[WC] WTiN₂ (P4/mmm, No. 123) (remark: doubtful): mean carrier speed at the Fermi energy = 6.479 10⁵ m/s
[r2SCAN meta-GGA] simple cubic Sb: mean carrier speed at the Fermi energy = 16.59 10⁵ m/s
[DFT-LDA] NbTaC (P3m1, No. 156), under biaxial strain of +3% in the (11-20) plane (remark: doubtful): mean carrier speed at the Fermi energy = 2.588 10⁵ m/s
[DFT-LDA] CdSnSeTe (R3m, No. 160): mean carrier speed at the Fermi energy = 5.731 10⁵ m/s, shear modulus (VRH average) = 23.61 GPa, VRH-averaged elastic modulus E = 62.50 GPa, stiffness matrix element C11 = 92.78 GPa, stiffness matrix element C12 = 42.45 GPa, stiffness matrix element C13 = 46.46 GPa
[PW91] In₃Au (C2/m, No. 12), -2.25% biaxial (001) strain at constant perpendicular cell length (remark: doubtful): mean carrier speed at the Fermi energy = 9.621 10⁵ m/s, energy relative to the unstrained structure = 6.698 meV/atom
[DFT (PBE)] Ru₂TaTi (Fm-3m, No. 225): mean carrier speed at the Fermi energy = 3.350 10⁵ m/s, Drude plasma energy ħω_p averaged over directions = 4.885 eV, direction-averaged ρλ = 9.634 10⁻¹⁶ Ω m²
[DFT (PBE)] PdCoSi₂ (P4mm, No. 99): mean carrier speed at the Fermi energy = 3.613 10⁵ m/s
[PW91] ScBN₂ (P4/mmm, No. 123): mean carrier speed at the Fermi energy = 4.536 10⁵ m/s
[DFT (PBE)] AlAgCo (I4mm, No. 107), -1.6% strain applied along the [001] axis: mean carrier speed at the Fermi energy = 4.330 10⁵ m/s, energy relative to the unstrained structure = 0.808 meV/atom, uniaxial tensile stress (negative in compression) = -1.196 GPa
[DFT (PBE)] Ni₃Cu (Pm-3m, No. 221), under 8 GPa: mean carrier speed at the Fermi energy = 2.710 10⁵ m/s, maximum atom-resolved spin moment = 0.509 μB
[DFT-LDA] Al₂Ca (P6/mmm, No. 191), P-3m1 symmetry prior to optimization (remark: doubtful): mean carrier speed at the Fermi energy = 7.422 10⁵ m/s
[LAK] GaLaGe (P-6m2, No. 187): mean carrier speed at the Fermi energy = 4.442 10⁵ m/s
[WC] InCuSnBi (P3m1) (remark: doubtful): mean carrier speed at the Fermi energy = 8.407 10⁵ m/s
[DFT (PBEsol)] B2 CoAl (Pm-3m), on the lattice of CoFe (remark: doubtful): mean carrier speed at the Fermi energy = 2.997 10⁵ m/s
[DFT-LDA] δ-TaN (Fm-3m, No. 225): mean carrier speed at the Fermi energy = 10.21 10⁵ m/s
[LAK] ZrNbN₂ (P-6m2, No. 187) (remark: doubtful): mean carrier speed at the Fermi energy = 3.957 10⁵ m/s